Simulation summary

* FeRuRh2 in P4/mmm, tetragonal: DFT-r2SCAN reflectivity at 450 nm 74 %, reflectivity at 550 nm 75 %, reflectivity at 633 nm 76 %, reflectivity at 650 nm 76 %